First-principles data

Crystal; Space group; Functional; Mean Bader effective charge QB of Ta [e]; Mean Bader effective charge QB of Nb [e]; Mean Bader effective charge QB of W [e]
WNbTa; C2/m; r²SCAN; 0.35; 0.43; -0.78